Simulation summary

r2SCAN meta-GGA run on cobalt substituted for iridium at the coincidence interface of IrAl(110) and oxygen-terminated alpha-quartz SiO2(0001), areal solute density 1/1.27 nm⁻², commensurate 10:6 surface cells, θ = 0°, ε(SiO2) = 1.4%, -0.6% (remark: this method missed its lab check; an idealized interface, with no sites tried inside the SiO2; the partner has distorted; the host has moments that may be an artifact; the conductor would break within itself first; the fracture surfaces are metastable; the bare oxygen-rich face may have a lower form) finished: effect of solute on work of separation, per solute atom, Rice-Wang (positive = cohesion-enhancing, negative = embrittling), IrAl-side fracture surface carrying the solute = 0.28 eV, segregation-induced change in W_sep per unit area (solute staying on the IrAl fracture surface) = 0.04 J/m2
DFT (PBEsol) run on Mo segregated to the coincidence interface between Cu(111) and N-terminated wurtzite AlN(000-1), areal solute density 1/0.72 nm⁻², commensurate 13:9 surface cells, θ = 13.9°, ε(AlN) = -2.2%, -2.2% (remark: the same calculation in r2SCAN missed its lab check; an idealized interface, with no sites tried inside the AlN; the cell's two interfaces act on each other across the thin layer; the fracture surfaces are metastable; the conductor would break within itself first) finished: solute-induced change in the work of separation per solute atom in the Rice-Wang model, solute on the Cu side after fracture (negative = embrittling) = 0.32 eV
r2SCAN meta-GGA run on Bi at the Σ5 (001) twist grain boundary in fcc Cu, solute coverage of one atom per 0.64 nm² (remark: only its sign was checked against measurements) finished: Rice-Wang strengthening energy per solute atom (positive = strengthening, negative = embrittling), solute in its most stable site on either fracture surface = -1.83 eV, Δ(2γ_int), solute at its most stable site on either fracture surface = -0.46 J/m2
r2SCAN meta-GGA run on substitutional Ni on Si sites at the WSi2(110)/TiN(111) interface (tetragonal WSi2, Ti-terminated TiN), areal solute density 1/0.71 nm⁻², commensurate 4:9 surface cells, θ = 0.2°, ε(TiN) = 1.2%, 0.4% (remark: this method missed its lab check; an idealized interface, with no sites tried inside the TiN; the conductor would break within itself first) finished: effect of solute on work of separation, per solute atom, Rice-Wang (positive = cohesion-enhancing, negative = embrittling), WSi2-side fracture surface carrying the solute = -0.67 eV, segregation-induced change in W_sep per unit area (solute staying on the WSi2 fracture surface) = -0.15 J/m2
RPBE run on silicon at the Σ11 (113)[1-10] symmetric tilt boundary of body-centered cubic W, solute coverage of one atom per 1.00 nm² (remark: only its sign in r2SCAN was checked against measurements) finished: Rice-Wang strengthening energy per solute atom (positive = strengthening, negative = embrittling), solute in its most stable site on either fracture surface = -0.83 eV
RPBE run on substitutional Al on Si sites at the MoSi2(110)/TiN(111) interface (tetragonal MoSi2, N-terminated TiN), areal solute density 1/0.71 nm⁻², commensurate 4:9 surface cells, θ = 0.1°, ε(TiN) = 0.9%, 0.6% (remark: the same calculation in r2SCAN missed its lab check; an idealized interface, with no sites tried inside the TiN; the fracture surfaces are metastable) finished: effect of solute on work of separation, per solute atom, Rice-Wang (positive = cohesion-enhancing, negative = embrittling), MoSi2-side fracture surface carrying the solute = 0.24 eV
RPBE run on Co substitution for Ti at the (101) TB of C54 TiSi2, one solute per 0.80 nm² of boundary, lattice parameters ordered a < b < c (remark: not checked against measurements) finished: Rice-Wang strengthening energy per solute atom (positive = strengthening, negative = embrittling), solute in its most stable site on either fracture surface = -1.38 eV
DFT (PBEsol) run on Mn on Al sites at the coincidence-matched interface of N-terminated wurtzite AlN(000-1) with Al3Sc(111), areal solute density 1/1.16 nm⁻², commensurate 4:13 surface cells, θ = 13.9°, ε(AlN) = 3.2%, 3.2% (remark: the same calculation in r2SCAN missed its lab check; an idealized interface, with no sites tried inside the AlN; the conductor would break within itself first; the fracture surfaces are metastable) finished: effect of solute on work of separation, per solute atom, Rice-Wang (positive = cohesion-enhancing, negative = embrittling), Al3Sc-side fracture surface carrying the solute = 0.42 eV
r2SCAN meta-GGA run on Zn at the Σ11 (113)[1-10] symmetric tilt grain boundary in fcc Al, one solute atom per 0.93 nm² (remark: only its sign was checked against measurements) finished: Rice-Wang strengthening energy per solute atom (positive = strengthening, negative = embrittling), solute in its most stable site on either fracture surface = -0.10 eV, Δ(2γ_int), solute at its most stable site on either fracture surface = -0.02 J/m2
r2SCAN meta-GGA run on Rh segregated to the Σ3(110) twist grain boundary of bcc Mo, solute coverage of one atom per 0.84 nm² (remark: only its sign was checked against measurements) finished: Rice-Wang strengthening energy per solute atom (positive = strengthening, negative = embrittling), solute in its most stable site on either fracture surface = -0.43 eV, Δ(2γ_int), solute at its most stable site on either fracture surface = -0.08 J/m2